Calculated properties

diamond-cubic Ge (No. 227), (C_{Ge} + Sn_{Ge}) complex, at the experimental lattice parameters, charge state 0, C_3v symmetry / DFT-PBEsol / mean distance from C to 3 Ge neighbours (for the defect's C, 64-site cell, one k-point): 2.070 Å